First-principles data

ordered Ba2Se0.5S2.5 [Cm] was studied in DFT-PBEsol, where its calculated minimum vertical band gap equals 1.875 eV.

Within DFT-HSE06, O6PbSn2Sr [R3] (uniaxially strained by +1.6% along [0001], zero transverse strain) is found to have a calculated minimum vertical band gap of 3.919 eV.

Ag2Cl6Zr [R-3] was studied in DFT-r2SCAN, where its calculated minimum vertical band gap equals 3.034 eV.

AlPO4 [P21] was studied in SCAN, where its calculated minimum vertical band gap equals 6.152 eV.